Crystal & Case & Method & Remark & Result \\
\hline
GeSe (amorphous) & reaction Ge-Se + NH3 → Ge-NH2 + H-Se of one molecule with one Ge-Se bond, in the final state of the reaction at Ge in 4-fold Se coordination, cleaving a typical 2.4 Å bond to Se that linked 2 Ge at an angle of 98° & r2SCAN+rVV10 & a learned potential made the glass & q$_{Bader}$(attacked Ge) 1.25 e; Bader effective charge of the departing Se atom -0.22 e; q$_{Bader}$(N of the molecule) -1.33 e; q$_{Bader}$(transferred H) -0.06 e \\
GeS$_{2}$ (amorphous) & reaction Ge-S + H2 → Ge-H + H-S of one molecule with one Ge-S bond, at one 2.33 Å Ge–S bond chosen for a low-energy transition state, attacked Ge bonded to 4 S, leaving S bonded to 3 Ge at 76° and 81° to that bond, before the molecule arrives & r2SCAN+rVV10 & a learned potential made the glass & q$_{Bader}$(attacked Ge) 1.39 e; Bader effective charge of the departing S atom -0.70 e \\